Simulation summary

* hexagonal lanthanum sesquioxide, N atom occupying an O lattice site complexed with a Ge atom occupying a La lattice site, charge +3, spin 1/2, on the O site with 4 La at a mean 2.39 Å, about C1 symmetry, nucleus: La with 6 O at 2.29 to 2.76 Å and 1 N at 2.71 Å, 2.71 Å from the atom with the most spin: DFT-HSE06 (remark: the isotropic part lacks core polarization) isotropic ¹³⁹La hyperfine coupling a -5.56 MHz, axial ¹³⁹La hyperfine coupling b (A∥ = a + 2b) 4.02 MHz